DFT results

compound	symmetry	case	theory	result	experiment
cubic LaH3	-	-	r²SCAN+rVV10	theoretical density 5.50 g cm⁻³; formation energy with respect to competing phases -32 meV/atom; crystal binding energy relative to isolated atoms 3.51 eV per atom	density 5350 kg/m³
Zn2AuGaO4	P3m1	-	DFT (r2SCAN)	V/N 12.3 Å3/atom	-
monoclinic MgBe2Nb2S6	Pc, monoclinic	-	DFT (r2SCAN)	V/N 16.9 Å3/atom	-
rhombohedral ZnPdF6	R-3, rhombohedral	-	hybrid DFT (HSE06)	computed E_g (direct) 3.87 eV	-
orthorhombic BaPb2F6	Pnma, orthorhombic	-	HSEsol	net magnetic moment μ 0.00 μ_B/atom	-
monoclinic CuCr2O4(SO4)2	P2_1/c, monoclinic	-	DFT (r2SCAN)	V/N 12.0 Å3/atom	-
Hf2Zr3Cu3	P63/mcm	-	DFT (r2SCAN)	net magnetic moment μ 0.20 μ_B/atom	-
orthorhombic Li9GeAsS	Imm2, orthorhombic	-	hybrid DFT (HSE06)	V/N 14.1 Å3/atom	-
CdVF4	Cmmm	start: HSE06	DFT (HSE06)	HSE06 band gap before the G0W0 quasiparticle correction 1.47 eV	-
hexagonal RbMoReAs2	P-6m2, hexagonal	-	DFT (r2SCAN)	formation energy per atom -0.38 eV per atom	-
TcMn2P2	P42/nmc	-	DFT (r2SCAN)	formation energy per atom -0.50 eV per atom	-
tetragonal Ca5Cu2Cd	I4/mcm, tetragonal	-	DFT (r2SCAN)	V/N 28.7 Å3/atom	-